Simulation summary

## CuPd (Pm-3m, no. 221), fixed BePd cell
PBEsol results
mean Fermi velocity ⟨vF⟩: 3.984 10⁵ m/s
directionally averaged bare plasma frequency: 6.969 eV
product of resistivity and electron mean free path, averaged over directions: 7.080 10⁻¹⁶ Ω m²

## Pt2CuAl (P4/mmm)
LDA results
remark: doubtful
mean Fermi velocity ⟨vF⟩: 5.919 10⁵ m/s

## breithauptite (NiSb)
PBEsol results
remark: doubtful
mean Fermi velocity ⟨vF⟩: 6.133 10⁵ m/s

## B2 CoAl (Pm-3m, no. 221)
r²SCAN results
remark: doubtful
mean Fermi velocity ⟨vF⟩: 2.960 10⁵ m/s

## TiAu2Al (Fm-3m), on the lattice of ScAu2Al
MS2 results
remark: doubtful
mean Fermi velocity ⟨vF⟩: 4.658 10⁵ m/s

## L12 Ni3Sn (Pm-3m)
r²SCAN results
mean Fermi velocity ⟨vF⟩: 1.526 10⁵ m/s

## nickeline (NiAs) (P63/mmc, no. 194), (0001) in-plane biaxial strain of -2%
revPBE results
remark: doubtful
mean Fermi velocity ⟨vF⟩: 5.427 10⁵ m/s

## ε-TiH2, under an applied pressure of 9 GPa
r2SCAN+rVV10 results
remark: doubtful
mean Fermi velocity ⟨vF⟩: 3.087 10⁵ m/s

## hcp Mg (P63/mmc, no. 194), (10-10) in-plane biaxial strain of +1.5%
PBE+rVV10L results
remark: doubtful
mean Fermi velocity ⟨vF⟩: 9.426 10⁵ m/s
E(ε) − E(0): 0.582 meV atom⁻¹

## NaPd (Fd-3m, no. 227)
AM05+SOC results
mean Fermi velocity ⟨vF⟩: 4.340 10⁵ m/s

## ZnSe (Fm-3m)
PBE results
mean Fermi velocity ⟨vF⟩: 4.942 10⁵ m/s

## cubic ReO3 (Pm-3m), at 5 GPa
rev-vdW-DF2 results
mean Fermi velocity ⟨vF⟩: 8.471 10⁵ m/s

## RuCu2Al (F-43m, no. 216)
WC results
mean Fermi velocity ⟨vF⟩: 5.199 10⁵ m/s

## In2Cu (P-3m1)
PBEsol results
remark: doubtful
mean Fermi velocity ⟨vF⟩: 10.73 10⁵ m/s

## L10 PdAu (P4/mmm)
PBE results
mean Fermi velocity ⟨vF⟩: 5.185 10⁵ m/s

## L1₂-ordered Pt3Ag
PBE results
mean Fermi velocity ⟨vF⟩: 4.106 10⁵ m/s

## L11 PtCu (R-3m, no. 166)
r²SCAN results
mean Fermi velocity ⟨vF⟩: 8.025 10⁵ m/s
directionally averaged bare plasma frequency: 7.189 eV
ab-plane unscreened plasma frequency: 8.050 eV
ωp ∥ c: 5.042 eV
product of resistivity and electron mean free path, averaged over directions: 8.148 10⁻¹⁶ Ω m²
resistivity–mean free path product in the basal plane: 6.596 10⁻¹⁶ Ω m²

## NiPtCu2 (I4/mmm, no. 139)
PW91 results
mean Fermi velocity ⟨vF⟩: 3.246 10⁵ m/s

## L12 TiPd3, -1.6% [001] uniaxial strain
LDA results
mean Fermi velocity ⟨vF⟩: 2.639 10⁵ m/s
E(ε) − E(0): 2.227 meV atom⁻¹
applied uniaxial stress (σ > 0 for tension): -3.191 GPa

## WMo3 (P4/mmm, no. 123)
r²SCAN results
mean Fermi velocity ⟨vF⟩: 4.942 10⁵ m/s

## AgCuSn2 (Pmm2)
PBEsol results
remark: doubtful
mean Fermi velocity ⟨vF⟩: 9.265 10⁵ m/s

## L12 YIn3, (001)-plane biaxial strain: -4.5%, cell clamped out of plane
LDA results
remark: doubtful
mean Fermi velocity ⟨vF⟩: 6.783 10⁵ m/s

## L12 PdCu3 (Pm-3m), -0.8% biaxial strain in the (001) plane
optB86b-vdW results
remark: doubtful
mean Fermi velocity ⟨vF⟩: 6.929 10⁵ m/s

## hcp Zr, +2.4% strain along the [11-20] axis, no transverse cell relaxation
PBE results
remark: doubtful
mean Fermi velocity ⟨vF⟩: 2.906 10⁵ m/s

## LaIn3 (Pm-3m, no. 221)
vdW-DF-C09 results
remark: doubtful
mean Fermi velocity ⟨vF⟩: 6.906 10⁵ m/s

## TaNbP2 (P4/mmm)
r2SCAN+SOC results
remark: doubtful
mean Fermi velocity ⟨vF⟩: 6.489 10⁵ m/s

## D022 VAl3, -0.8% [110] uniaxial strain
PBEsol results
mean Fermi velocity ⟨vF⟩: 2.155 10⁵ m/s
E(ε) − E(0): 0.877 meV atom⁻¹
applied uniaxial stress (σ > 0 for tension): -2.487 GPa

## dhcp Ag, starting from the P63/mmc structure
optB86b-vdW results
remark: doubtful
mean Fermi velocity ⟨vF⟩: 13.57 10⁵ m/s
ΔE vs. FCC: -1.67 meV atom⁻¹

## NbRuPtTi (P4mm, no. 99)
PBEsol results
mean Fermi velocity ⟨vF⟩: 3.495 10⁵ m/s
G_Hill: 80.16 GPa
Young's modulus (Voigt–Reuss–Hill average): 215.8 GPa
elastic constant C11: 358.7 GPa
elastic constant C12: 144.9 GPa
elastic constant C13: 189.6 GPa

## α-Ti (P63/mmc), at 3 GPa
RPBE results
remark: doubtful
mean Fermi velocity ⟨vF⟩: 2.584 10⁵ m/s

## NiCu (R-3m, no. 166), fixed PtCu cell
PBEsol results
mean Fermi velocity ⟨vF⟩: 2.850 10⁵ m/s
max. atomic spin moment ms: 0.330 μB

## NbMo (Pm-3m, no. 221)
r²SCAN results
remark: doubtful
mean Fermi velocity ⟨vF⟩: 8.579 10⁵ m/s